Calculated properties

Formula; Symmetry; Case; Functional; Remark; Result
gaseous InMe2(OMe)⁻; -; doublet, anion of: methoxodimethylindium; ωB97X-D3(BJ); -; "stockholder (Hirshfeld) charge on In 0.18 e; least positive q_Hirshfeld on one Me ligand -0.34 e; most positive Hirshfeld charge of an individual coordinated methyl group -0.33 e; total Hirshfeld charge of the OCH₃ ligand -0.51 e; Hirshfeld atomic spin population of indium 0.72; sum of Hirshfeld atomic spin populations within each CH3 ligand 0.11"
formation of the WClBr2⁺/Br⁻ ion pair in electron collisions with free WClBr3 molecules; -; -; r2SCAN-D4//ωB97X-D3(BJ); "not checked against measurements; a ground state's spin is unsure"; E_th (thermochemical, 0 K) 8.02 eV
amorphous SiO2 surface bearing 4.1 OH groups per nm²; -; "reaction O-H* + Mo(NtBu)2(NMe2)2 → O-Mo(NtBu)2(NMe2)* + HNMe2 (Mo(NtBu)2(NMe2)2 = bis(tert-butylimido)bis(dimethylamido)molybdenum) at a full inhibitor layer of butylphosphonic acid (bound by BuPO3H2 + OH* → PC4H10O3* + H2O; 3.4 per nm²), less one molecule per cell,, 1.45 nm² cell, gas at 10 Pa"; transition-state theory on r2SCAN+rVV10; "not checked against measurements; a lower path may exist; one patch of a glass that a learned potential made; the slab has a lower form; with estimated vibrations"; "log10 of the attempt frequency for reaction from the adsorbed state in s⁻¹ at 250 °C 7.8; log10 of the rate constant from the adsorbed state in s⁻¹ at 250 °C -0.4"
zinc-blende GaP; F-43m; germanium substitutional on gallium, charge +1, no free-carrier scattering, 1e20 defects/cm³; PBEsol (partly with r2SCAN force constants) + T-matrix and Boltzmann transport; the same calculation in r2SCAN missed its lab check on dopants that give free carriers; κ_L (300 K, defect mass perturbation only) 96.6 W m⁻¹ K⁻¹